Simulation summary

Compound, Case, Functional, Result
[Pt(CH2N5)(OH)(H2O)2] (solvent: water), "square planar, singlet, ligand bound by 1 ring N; ligand, in any protonation state: 5-aminotetrazolate", B3LYP-D4/C-PCM with no outer waters, r(O–H) for the most positive H 0.974 Å; ZPVE 310.1 kJ/mol; number of atoms directly bonded to the platinum atom 4
[As(PO4)(OH)2]²⁻ anion in water, "trigonal pyramidal, singlet, ligand bound by 1 phosphoryl O; ligand, in any protonation state: phosphate", B3LYP-D4/C-PCM with no outer waters, r(O–H) for the most positive H 1.004 Å; ZPVE 114.4 kJ/mol; number of atoms directly bonded to the arsenic atom 3
[Pd(C5H7O2)(OH)(H2O)] (solvent: water), "square planar, singlet, ligand bound by 2 carbonyl O; ligand, in any protonation state: acetylacetonate", B3LYP-D4/C-PCM with no outer waters, r(O–H) for the most positive H 0.973 Å; ZPVE 394.0 kJ/mol; number of atoms directly bonded to the palladium atom 4
aqueous [Fe(C2H4NO2)(OH)(H2O)3], "octahedral, quintet, ligand bound by 1 amine N and 1 carboxyl O; ligand, in any protonation state: glycinate", B3LYP-D4/C-PCM with no outer waters, r(O–H) for the most positive H 0.970 Å; ZPVE 401.7 kJ/mol; number of atoms directly bonded to the iron atom 6
[TiF(OH)(H2O)4]⁺ dissolved in water, spin-1/2 octahedral complex, B3LYP-D4/C-PCM with no outer waters, r(O–H) for the most positive H 0.971 Å; ZPVE 291.9 kJ/mol; number of atoms directly bonded to the titanium atom 6
aqueous [TaO(C2O4)(OH)3]²⁻, "distorted octahedral, singlet, ligand bound by 2 carboxyl O; ligand, in any protonation state: oxalate", B3LYP-D4/C-PCM with no outer waters, r(O–H) for the most positive H 0.968 Å; ZPVE 175.3 kJ/mol; number of atoms directly bonded to the tantalum atom 6
[Ce(C6H6O7)(H2O)6]⁺ dissolved in water, "capped square antiprismatic, doublet, ligand bound by 1 alcohol OH and 2 carboxyl O, protonated at carboxyl O and coordinated alcohol O; ligand, in any protonation state: citrate", B3LYP-D4/C-PCM with no outer waters, r(O–H) for the most positive H 0.978 Å; ZPVE 712.7 kJ/mol; number of atoms directly bonded to the cerium atom 9
aqueous [Fe(C2O4)(OH)(H2O)3]⁻, "octahedral, quintet, ligand bound by 2 carboxyl O; ligand, in any protonation state: oxalate", B3LYP-D4/C-PCM with no outer waters, r(O–H) for the most positive H 0.970 Å; ZPVE 285.7 kJ/mol; number of atoms directly bonded to the iron atom 6